Simulation summary

Formula  Symmetry  Case  Method  Remark  Titanium-47 axial hyperfine parameter b, defined by A∥ = a + 2b [MHz]
monoclinic HfO2  P21/c  Ti on Hf's site next to a vacancy of O, charge +1, spin 1/2, on the O site with 3 Hf at a mean 2.08 Å, about C1 symmetry, nucleus: Ti with 6 O at 1.96 to 2.28 Å, part of the defect and with the most spin  PBEsol on HSE06 geometries  transition-metal guests' couplings missed their lab check; the orbital term is left out, and may be large  12.8
rutile TiO2  P42/mnm  F on O's site, charge 0, spin 1/2, about Cs symmetry, nucleus: Ti with 5 O at 1.98 to 2.04 Å and 1 F at 2.08 Å, with the most spin  PBEsol on HSE06 geometries  hardly checked against measurements for such a metal; the orbital term is left out, and may be large  7.17
β-Si3N4  P63/m  Ti on Si's site, charge -1, spin 1/2, about Cs symmetry, nucleus: Ti with 4 N at 1.93 to 1.99 Å, part of the defect and with the most spin  PBEsol on HSE06 geometries  transition-metal guests' couplings missed their lab check; the orbital term is left out, and may be large  -13.0
sinoite (disilicon dinitride oxide)  -  titanium substitutional on silicon, charge -2, spin 1, about C1 symmetry, nucleus: Ti with 1 O at 1.91 Å and 3 N at 2.05 to 2.08 Å, part of the defect and with the most spin  HSE06  transition-metal guests' couplings missed their lab check; this charge is never the stable one; the ground state is unsure; the orbital term is left out, and may be large  5.78
alpha-gallium nitride  -  interstitial titanium, charge +2, spin 1, about C3v symmetry, nucleus: Ti with 6 N at 2.12 to 2.34 Å and 6 Ga at 2.34 to 2.65 Å, part of the defect and with the most spin  PBEsol on HSE06 geometries  transition-metal guests' couplings missed their lab check; the orbital term is left out, and may be large  3.75